* the gas-phase ion-pair formation e⁻ + Si(vinyl)Cl3 → SiCl3⁻ + C2H3⁺ + e⁻: B2GP-PLYP-D3(BJ)//ωB97X-D3(BJ) (remark: not checked against measurements) thermodynamic energy threshold E_thr at 0 K 10.01 eV
* single Au adatom on H-terminated Si(111) (one H per surface Si atom): rev-vdW-DF2 (remark: the same calculation in r2SCAN+rVV10 missed its lab check on metal adatoms; it has partly or wholly broken a bond of the surface) adatom adsorption energy, E_ads = E(slab+atom) − E(slab) − E(atom) -1.375 eV
* reduced-density amorphous InGaZnO4 (ρ = 4.75 g cm⁻³), O atom (bonded to 1 In, 1 Ga and 1 Zn; 2.88 Å from the defect) at interstitial H (charge -1; as H on metal; nearest metals Zn at 1.6 Å, In at 2.5 Å, Zn at 2.7 Å, Zn at 3.0 Å and In at 3.1 Å): r2SCAN meta-GGA (remark: not checked against measurements; a learned potential made the glass; usually not the lowest form at this charge; includes a lasting rearrangement of the glass; without the cell's charged background, about 0.2 eV higher per unit of positive charge; with the core hole its sign may differ) initial-state O 1s core-level binding energy shift relative to the O average in the defect-free film -0.05 eV, initial-state O 1s core-level shift (CLS) from the same atom's binding energy in the pristine structure -0.09 eV
* pristine W(110), reaction [C8H20NSi]* + HfCl4 → Cl* + [C8H20NSi]HfCl3* at a full inhibitor layer of butyl(dimethylamino)dimethylsilane (bound by SiMe2(nBu)(NMe2) → SiC8H20N* + ½ H2; 2.0 per nm²), 1.48 nm² slab cell, gas phase at 10 Pa: transition-state theory on rev-vdW-DF2//r²SCAN+rVV10 (remark: not checked against measurements; from a constrained structure, not a true saddle; the product can fall back, so it assumes a further step that takes 1 s; with estimated vibrations) base-10 logarithm of the per-site net rate in s⁻¹ at 150 °C, assuming no competing reactions -20.8, base-10 logarithm of the per-site net rate in s⁻¹ at 250 °C, assuming no competing reactions -19.5, base-10 logarithm of the per-site net rate in s⁻¹ at 350 °C, assuming no competing reactions -18.6
* gas-phase reaction Ba(OMe)2 → Ba(OMe) + OMe: ωB97M(2)//PBE0-D3(BJ) (remark: not checked against measurements) BDE at 298 K 376.3 kJ mol⁻¹
* aqueous conversion of [Cu(C2H3N3)(H2O)5]²⁺ (octahedral, doublet, ligand bound by 1 ring N, protonated at ring N) to [Cu(C2H3N3)(H2O)3]²⁺ (square planar, doublet, ligand bound by 1 ring N, protonated at ring N), balanced by liquid water; ligand, in any protonation state: 1,2,3-triazole: LC-ωPBE-D3(BJ)/SMD//B3LYP-D4 with no outer waters (remark: not checked against measurements) standard Gibbs energy change at 25 °C 18.1 kJ mol⁻¹
* ionizing electron–Mo(CO)3(PH3) collision producing Mo(CO)2(PH3) + CO⁺ + 2e in the gas phase: B2GP-PLYP-D3(BJ)//ωB97X-D3(BJ) (remark: not checked against measurements) thermodynamic energy threshold E_thr at 0 K 16.04 eV
* wurtzite-type Al0.67Sc0.33N containing Ge at 18.8% of cation sites and charge-balancing cation vacancies at 6.25% of cation sites, 0 GPa, Al20Sc16Ge9N48 quasirandom supercell, single configuration: r²SCAN+rVV10 open-circuit LA velocity along c, vL^D 7.91 km/s
* interstitial N at the (011) twin boundary in C54 TiSi2, one solute atom per 1.13 nm², with a the shortest axis and c the longest: r2SCAN meta-GGA (remark: not checked against measurements) minimum segregation energy over all sites, referenced to an interstitial site in bulk TiSi2 (negative = attractive) -0.31 eV
* the gas-phase ligand exchange WF6 + Al(CH3)3 → W(CH3)F5 + Al(CH3)2F: ωB97X-D3(BJ) W-C distance (new bond, first product) 2.11 Å, MBO of the newly formed W–C bond in product 1 1.09, Hirshfeld stockholder charge on the first product's tungsten atom 0.93 e, length of the newly formed Al–F bond in the second product 1.67 Å, Mayer's bond order for the new aluminum-fluorine bond in the second-listed product 1.06, Hirshfeld partial charge q(Al) in the second product 0.65 e
* surface reaction cyclo[CH(SiH3)CHCHCHCH]* → (C5H5)* + SiH3* over the Ni/Si-terminated (111) plane of NiSi: r²SCAN+rVV10//rev-vdW-DF2 (remark: not checked against measurements) ΔEr (each adsorbed species calculated separately) -0.89 eV
* monoclinic ordered In0.125Al0.875N [Cm, monoclinic], Zr-on-Al substitution (Zr_Al), chemically ordered alloy, 4b site, 4 N neighbors, mean bond length 1.90 Å: r²SCAN with HSE06 band edges (remark: a further charge may be stable; this method missed its lab check) most positive stable charge 1 e, q_min (lowest stable charge state) 0.00 e
* free-standing (111) slab of polar orthorhombic (Pca21) ZrO2 with 2 cation layers, polar axis [001], (1×2) surface cell of 92 Å², 1 O²⁻ per cell transferred from the P− to the P+ surface, signs refer to the as-cut polarization: r²SCAN+rVV10 (remark: not checked against measurements; the film left that phase as it relaxed, and what it became depends on the search) interlayer relaxation between cation layers 1 and 2 relative to the bulk (numbered from the positive polar surface) 0.6 %
* thermal CoSi ALD cycle Co(iPr-DAD)2/purge/SiH3N(CH3)2/purge on Co/Si-terminated CoSi(100), doses: 10 Pa for 2 s then 100 Pa for 10 s, with 5 s purges, iPr-dad: 1,4-diisopropyl-1,4-diazabutadiene: a mean-field microkinetic model on RPBE//rev-vdW-DF2 (worse than guessing on published processes) (remark: this model missed its lab check; growth from the precursor alone may be false; the model has no sink for the precursor's carbon, so any that stays limits growth; no growth of CoSi; that may be false, as this functional puts deposition too far uphill) net Co atom uptake per ALD cycle at 200 °C 0.00 atoms/nm², net Si atom uptake per ALD cycle at 200 °C 0.00 atoms/nm², net Co atom uptake per ALD cycle at 300 °C 0.00 atoms/nm², net Si atom uptake per ALD cycle at 300 °C 0.00 atoms/nm², net Co atom uptake per ALD cycle at 400 °C 0.00 atoms/nm², net Si atom uptake per ALD cycle at 400 °C 0.00 atoms/nm²
* amorphous oxide of In and Ga in the atomic ratio 2:1, O atom (bonded to 4 In; 4.00 Å from the defect) at interstitial H (charge +1; as a hydroxyl; nearest metals In at 2.6 Å, In at 2.6 Å, In at 2.9 Å, In at 3.2 Å and Ga at 3.4 Å): LAK on r²SCAN geometries (remark: such values missed their lab check; a learned potential made the glass) ¹⁷O quadrupolar coupling constant C_Q -3.25 MHz
* gas-phase reaction WOI → WO + I: a collision-limit estimate on r²SCAN-D4//PBE0-D3(BJ) with Lindemann falloff (remark: not checked against measurements; spin-orbit coupling is treated only roughly; a ground state's spin is unsure) common logarithm of an upper bound to k in s⁻¹ at 300 °C, N2 bath gas at 100 Pa -21.7
* interstitial H in amorphous In-Ga-Zn oxide (In:Ga:Zn = 4:1:1), 174-atom sample no. 2: DD-PBE0 + transition-state theory with r²SCAN prefactors (remark: a learned potential made the glass; the activation energy is too high, to judge by measurements) log10(D [cm²/s]) (q = +1, T = 100 °C) -18.4, log10(D [cm²/s]) (q = +1, T = 200 °C) -14.9, log10(D [cm²/s]) (q = +1, T = 300 °C) -12.6, log10(D [cm²/s]) (q = +1, T = 400 °C) -11.0
* monoclinic HfO2 [P21/c], K on Hf's site: HSE06 hybrid DFT (remark: the host's gap may be too narrow) transition level ε(1+/0) measured from the VBM 0.42 eV, donor ionization energy (1+/0) 5.26 eV, acceptor ionization energy (0/1−) 1.26 eV, transition level ε(0/1−) measured down from the CBM 4.42 eV, transition level ε(1−/3−) measured from the VBM 1.65 eV, transition level ε(1−/3−) measured down from the CBM 4.03 eV
* gaseous ZrI3, name: zirconium triiodide: B2GP-PLYP-D3(BJ)//ωB97X-D3(BJ) first vertical ionization energy 7.32 eV
* second transition state in the aqueous cleavage of the Si-N bond of Si(OH)3-NHSiH3 (a cluster model of silicon nitride) by F⁻ with NH4⁺, 3 further explicit waters, etchant at 1 mol/L, its parts already together, associative path; at this point: H transfer: ωB97M-V/SMD//B3LYP-D4 Wiberg bond order between the central Si and the leaving N 0.52, IAO net charge q(Si) of the central atom 1.88 e, leaving-nitrogen IAO charge -1.07 e
* Al(CH3)3 on the Al/Sc-terminated (111) surface of Al3Sc: detailed balance with unit sticking on optB88-vdW//rev-vdW-DF2 (remark: the same calculation in rev-vdW-DF2 missed its lab check on binding energies) log10 of the rate constant for desorption in s⁻¹ at 200 °C 6.4, log10 of the rate constant for desorption in s⁻¹ at 300 °C 8.3, log10 of the rate constant for desorption in s⁻¹ at 400 °C 9.6
* amorphous oxide of In and Zn in the atomic ratio 5:1, In atom (neighbours O at 2.05, 2.06, 2.13 and 2.14 Å; H at 1.92 Å; nearest metal Zn at 3.06 Å; 1.92 Å from the defect) at an O vacancy holding two H (charge +2; as one H on metal and a hydroxyl; the missing O was bonded to 3 In; nearest metals In at 2.1 Å, In at 2.1 Å, In at 2.3 Å, In at 3.4 Å and In at 3.6 Å): HSE06 on r²SCAN geometries (remark: such values missed their lab check, which had only other elements; a learned potential made the glass; includes a lasting rearrangement of the glass) ¹¹⁵In quadrupole coupling C_Q (eQV_zz/h) 125 MHz, EFG asymmetry parameter η 0.79
* clean GaN(10-10), surface Ga atom (bonded to 3 N, and to C of the adsorbate; 0.2 Å above the adsorbate-free surface's top heavy atom) beside reacted SiMe3(NMe2) (split into C4H12NSi (on Ga and N) and CH3 (on Ga)), surface concentration Γ = 1.01 nm⁻²: r²SCAN ΔSCF on r²SCAN+rVV10 geometries (remark: its lab check passed, but had no case like this; other products may be lower) Ga 2p3/2 chemical shift referenced to the substrate's own Ga 2p3/2 line 0.38 eV, Ga 2p3/2 CLS in the initial-state approximation, relative to the substrate peak 0.25 eV, final-state relaxation term in BE(Ga 2p3/2) − BE(substrate Ga 2p3/2) 0.13 eV
* F-covered α-cristobalite SiO2(101), 4.9 F per nm², lateral cell area of 1.63 nm²: r²SCAN+rVV10 vacuum-referenced VBM of the slab's upper half -9.39 eV, lowest empty level of the top half of the slab, measured from vacuum -2.32 eV
* an O vacancy holding one H in amorphous In-Ga-Zn oxide (In:Ga:Zn = 10:1:1), charge -1, with H bonded to In at 1.76 Å, In at 2.25 Å, and 2.38 Å from the nearest O: r2SCAN meta-GGA (remark: a learned potential made the glass; this method's wavenumbers just missed their lab check) highest-frequency H vibrational mode (harmonic) 1651 cm⁻¹, Bader charge of the hydrogen atom -0.37 e
* Cl⁻ + SnCl(NH3)⁺ ion-pair channel of gas-phase SnCl2(NH3) under electron impact: r²SCAN-D4//ωB97X-D3(BJ) (remark: not checked against measurements) thermodynamic energy threshold E_thr at 0 K 6.83 eV
* hydroxylated (0001) surface of wurtzite ZnO with 5.6 bridging OH groups per nm², O atom (in C2H5O3Zn; bonded to 2 O) of the adsorbed product of the step O-ZnEt* + O3 → O-Zn(CH2CH2-OOOH)* (earlier: ZnEt2 binds at O-H and loses Et as C2H6), surface concentration Γ = 0.92 nm⁻²: PBEsol ΔSCF on r²SCAN+rVV10 geometries (remark: not checked against measurements; the slab has an unscreened polarization field; the product may have lower forms; less sure, as electrons probably drifted into a level that the hole pulls down) core-level O 1s binding-energy shift (relative to O bonded to 2 O in gaseous O3) -9.09 eV
* gaseous MoCl(OH), name: chloro(hydroxo)molybdenum: binary-encounter-Bethe (BEB) theory on Hartree-Fock orbitals with an ωB97M-V threshold (remark: not checked against measurements; Hartree-Fock's electronic state may differ from DFT's) maximum total electron ionization cross section σ_max 9.81 Å², electron energy at the ionization cross section maximum 76 eV
* freestanding (001)-oriented tetragonal Hf0.5Zr0.5O2 (P42/nmc) thin film with a thickness of 6 cation layers, indexed with a = 3.6 Å, b = 3.6 Å, c = 5.2 Å, alternating Hf/Zr layers, coverage of 2 NH3 per 26 Å² surface cell on each side: r²SCAN+rVV10 (remark: not checked against measurements; it may have no barrier to the lower form; sensitive to the arrangement of H; only metastable; the k-mesh can miss a band edge) electron affinity from the bulk CBM, averaged over both surfaces -0.12 eV
* HF-aided aqueous reaction of water with the SiGe model cluster Si(GeH3)(OH)2-GeH3 that breaks the Si–Ge bond, 3 additional explicit water molecules, 1 M etchant, direct pathway without adduct formation: LC-ωPBE-D3(BJ)/SMD//B3LYP-D4 (remark: this method missed its lab check; ωB97M-V's barriers for Ge and SiGe are far above those from measured etch rates) maximum Gibbs energy rise from the reactants or any minimum to a later transition state at 25 °C 100.0 kJ mol⁻¹, log10 k (Eyring, per bond, k in s⁻¹, 25 °C, 1 M etchant) -4.7
* MgCu2-type Al2Ca, orientation-averaged, single crystal, diffuse surface scattering (p = 0): r²SCAN + a Boltzmann size-effect model (remark: not checked against measurements; its bulk resistivity comes from a calculation that missed its lab check) 295 K resistivity of a square nanowire, 5 nm × 5 nm cross-section 32.5 micro-ohm cm, 295 K resistivity of a square nanowire, 10 nm × 10 nm cross-section 21.0 micro-ohm cm, 295 K resistivity of a square nanowire, 20 nm × 20 nm cross-section 15.2 micro-ohm cm, 295 K resistivity of a square nanowire, 50 nm × 50 nm cross-section 11.9 micro-ohm cm
* bare Rh(111) surface, surface Rh atom (bonded to 9 Rh, and to Cl of the adsorbate; 0.1 Å above the adsorbate-free surface's top heavy atom; one of 3 alike) beside intact adsorbed BCl3, surface concentration Γ = 1.01 nm⁻²: r²SCAN ΔSCF on r²SCAN+rVV10 geometries (remark: its lab check passed, but had no case like this; at best metastable, as a reacted form is lower) binding energy Eb of the rhodium 3d5/2 level with respect to the Fermi energy after calibration to one experimental line 306.86 eV, Rh 3d5/2 chemical shift referenced to the substrate's own Rh 3d5/2 line -0.36 eV, Rh 3d5/2 CLS in the initial-state approximation, relative to the substrate peak -0.43 eV, final-state relaxation term in BE(Rh 3d5/2) − BE(substrate Rh 3d5/2) 0.07 eV